Calculated properties

BLYP run on Fe9Pt2Pd (P4/mmm, tetragonal), ε_biax = +4.5% in the (100) plane finished: average DOS within approximately ±0.4 eV of the Fermi level = 0.952 states/eV per atom, spin polarization near E_F = -61.67 %, maximum site-projected spin moment = 2.869 Bohr magnetons
DFT (PBE) run on ZrNBr (zirconium nitride bromide), 2D sheet finished: mean NN distance = 2.361 Å, z_max − z_min of the atomic positions = 5.972 Å, a-axis lattice constant = 3.626 Å, unit-cell parameter b = 4.139 Å, Zr-site bond length averaged over the 4 nearest neighbours = 2.154 Å
r2SCAN meta-GGA run on TaCd3 (Pm-3m) finished: average DOS within approximately ±0.2 eV of the Fermi level = 0.351 states/eV per atom, ⟨v_F⟩ = 5.603 10⁵ m/s
DFT (PBEsol) run on BiNbTe4 (P-6m2, hexagonal) finished: theoretical VBM–CBM gap = 0.00 eV